Calculated properties

crystal & symmetry & system & functional & cleavage energy [meV/Å²] & tensile surface stress averaged over directions [N/m] \\
\hline
Ta2PtSe7(100) slab & C2/m, no. 12 & outermost layer Se, subsurface Se and Se & r2SCAN+rVV10 & 23.7 & 0.0 \\